We ran r²SCAN on the (111) surface of VSi2 [Ccce] and found that its surface energy is 2.16 J/m2.